GaB₂N₂P (P3m1, trigonal); r2SCAN+SOC; direction-averaged hole mass m_h (harmonic mean): 0.378 m0
B₂NP (I4̄2d, tetragonal), +1% biaxial strain in the (110) plane; rVV10; direction-averaged hole mass m_h (harmonic mean): 0.705 m0
ordered Sc₀.₅Al₀.₅N (P3m1, trigonal); DFT (PBEsol) (remark: doubtful); direction-averaged hole mass m_h (harmonic mean): 7.864 m0
zinc-blende ZnO; r2SCAN meta-GGA; direction-averaged hole mass m_h (harmonic mean): 0.503 m0 [lab value: ZnO (wurtzite, P63mc): hole mass 0.59 m_e]
YGaN₂ (P4̄m2, tetragonal), +0.75% biaxial strain in the (110) plane; DFT (PBE); direction-averaged hole mass m_h (harmonic mean): 1.402 m0
GeSiC2 (P-6m2); PBE+D3; direction-averaged hole mass m_h (harmonic mean): 0.551 m0
Mg6Sb3As (Cm); DFT-LDA (remark: doubtful: the gap is so narrow that the bands may be inverted); direction-averaged hole mass m_h (harmonic mean): 0.158 m0
VCoSi (F4̄3m, cubic); DFT-LDA; direction-averaged hole mass m_h (harmonic mean): 0.628 m0
delafossite CuScO₂ (R3̄m, rhombohedral); r2SCAN meta-GGA (remark: doubtful); direction-averaged hole mass m_h (harmonic mean): 0.946 m0
SrMg₂N₂ (P3̄m1, trigonal), -0.8% biaxial strain in the (0001) plane; DFT (PBE) (remark: doubtful: the cell isn't fully relaxed); direction-averaged hole mass m_h (harmonic mean): 0.459 m0; average in-plane stress (tensile positive): -1.646 GPa
ordered KBr₀.₂₅Cl₀.₇₅ (Pm3̄m, cubic); DFT (PBE); direction-averaged hole mass m_h (harmonic mean): 1.642 m0; mixing enthalpy with respect to Fm3̄m KCl and Fm3̄m KBr: 7.315 meV per atom
ordered Mg₀.₅Hg₀.₅S (P4̄m2, tetragonal); DFT (PBE); direction-averaged hole mass m_h (harmonic mean): 0.351 m0
ordered In₀.₅Al₀.₅N (P3m1, trigonal); revTPSS; direction-averaged hole mass m_h (harmonic mean): 0.318 m0
sphalerite (ZnS), -0.8% biaxial strain in the (001) plane; r2SCAN meta-GGA; direction-averaged hole mass m_h (harmonic mean): 0.400 m0; energy relative to the unstrained structure: 0.697 meV per atom; average in-plane stress (tensile positive): -0.736 GPa [lab value: unstrained ZnS (zincblende, F-43m): hole mass 0.59 m_e (300 K)]
PbSb2O6-type SrSb₂O₆ (P3̄1m, trigonal); DFT-LDA; direction-averaged hole mass m_h (harmonic mean): 3.569 m0
hexagonal Na₃Sb, +1% biaxial strain in the (0001) plane; DFT (PBEsol); direction-averaged hole mass m_h (harmonic mean): 0.176 m0; energy relative to the unstrained structure: 0.438 meV per atom; average in-plane stress (tensile positive): 0.562 GPa
InAl2N3 (I-4m2); r2SCAN meta-GGA; direction-averaged hole mass m_h (harmonic mean): 0.561 m0
CsAu (Pm3̄m, cubic), -1.2% biaxial strain in the (110) plane; WC; direction-averaged hole mass m_h (harmonic mean): 0.103 m0
Cs3NaI4 (Pm-3m); DFT (PBEsol); direction-averaged hole mass m_h (harmonic mean): 1.020 m0; arithmetic mean of the Voigt and Reuss shear moduli: 4.74 GPa; Young's modulus E in the Hill approximation: 12.42 GPa; highest phonon frequency at q = 0 for the cell used in the calculation: 78.98 1/cm; ν_H: 0.309; longitudinal wave speed c_L in a polycrystal: 2.147 km s⁻¹
K2NiF4-type Cs₂CdCl₄ (I4/mmm, tetragonal); vdW-DF2 (remark: doubtful); direction-averaged hole mass m_h (harmonic mean): 3.123 m0
ilmenite MgSnO₃; revPBE (remark: doubtful); direction-averaged hole mass m_h (harmonic mean): 1.914 m0
calcite-type InBO₃; DFT (PBEsol); direction-averaged hole mass m_h (harmonic mean): 1.538 m0; arithmetic mean of the Voigt and Reuss shear moduli: 72.16 GPa; Young's modulus E in the Hill approximation: 189.2 GPa; elastic modulus C11: 320.3 GPa; elastic modulus C12: 139.6 GPa
Na₄H₃Cl (Pm3̄m, cubic); DFT-LDA; direction-averaged hole mass m_h (harmonic mean): 1.201 m0; arithmetic mean of the Voigt and Reuss shear moduli: 19.72 GPa; Young's modulus E in the Hill approximation: 47.86 GPa; highest phonon frequency at q = 0 for the cell used in the calculation: 686.5 1/cm; mixing enthalpy with respect to Fm3̄m NaCl and Fm3̄m NaH: 75.97 meV per atom; ν_H: 0.213
MgHgZnTe₃ (P3m1, trigonal); DFT (PBEsol); direction-averaged hole mass m_h (harmonic mean): 0.114 m0; arithmetic mean of the Voigt and Reuss shear moduli: 14.88 GPa; Young's modulus E in the Hill approximation: 39.91 GPa; elastic modulus C11: 64.77 GPa; elastic modulus C12: 30.29 GPa
rock-salt SrTe, +2.4% biaxial strain in the (110) plane; DFT (PBEsol); direction-averaged hole mass m_h (harmonic mean): 0.331 m0; arithmetic mean of the Voigt and Reuss shear moduli: 20.45 GPa; Young's modulus E in the Hill approximation: 50.31 GPa; energy relative to the unstrained structure: 8.494 meV per atom; average in-plane stress (tensile positive): 1.542 GPa
Mg₂GeO₄ (Fd3̄m, cubic), +2.25% biaxial strain in the (001) plane; AM05 (remark: doubtful); direction-averaged hole mass m_h (harmonic mean): 0.900 m0
niningerite (MgS), +1% biaxial strain in the (001) plane; RPBE; direction-averaged hole mass m_h (harmonic mean): 0.512 m0; energy relative to the unstrained structure: 1.531 meV per atom; average in-plane stress (tensile positive): 1.354 GPa
ringwoodite (Mg₂SiO₄); RPBE (remark: doubtful); direction-averaged hole mass m_h (harmonic mean): 3.889 m0
ScAlGaN3 (P3m1); SCAN; direction-averaged hole mass m_h (harmonic mean): 0.711 m0
α-GeTe, -1.6% biaxial strain in the (0001) plane; r2SCAN meta-GGA; direction-averaged hole mass m_h (harmonic mean): 0.181 m0; energy relative to the unstrained structure: 4.321 meV per atom; average in-plane stress (tensile positive): -1.526 GPa [lab value: GeTe (R3m): hole mass 0.3 m_e (2e+20 carriers per cm³, density-of-states)]
rorisite (CaFCl) (P4/nmm), -1.5% biaxial strain in the (001) plane; optB88-vdW (remark: doubtful); direction-averaged hole mass m_h (harmonic mean): 1.553 m0
CaF2 (Fm-3m), -3% biaxial strain in the (001) plane, other dimensions held; r2SCAN+rVV10; direction-averaged hole mass m_h (harmonic mean): 1.824 m0